{"formula": "theta-Al2O3", "sg": "C2/m", "case": "vacancy of Al, charge -2, spin 1/2, on the Al site with 4 O at a mean 1.77 Å, about Cs symmetry, nucleus: Al with 6 O at 1.85 to 2.02 Å, 1.9 Å from the atom with the most spin, mean of 2 alike", "xc": "DD-PBE0 on HSE06 geometries", "²⁷Al quadrupolar coupling constant [MHz]": 3.61, "site spin magnetisation (Voronoi-cell integration) [electrons]": -0.005}
{"formula": "Al1 N1", "case": "magnesium-on-aluminum substitution, charge 0, spin 1/2, about C3v symmetry, nucleus: Al with 4 N at 1.89 to 1.90 Å, 2.87 Å from the atom with the most spin", "xc": "DFT-HSE06", "²⁷Al quadrupolar coupling constant [MHz]": 1.21, "electric field gradient asymmetry parameter": 0.00, "site spin magnetisation (Voronoi-cell integration) [electrons]": -0.004, "PAW-sphere s spin population of the atom [electrons]": 0.001, "spin-up minus spin-down p occupation in the atom's PAW sphere [electrons]": -0.002, "d-projected spin magnetization within the atom's PAW sphere [electrons]": -0.001}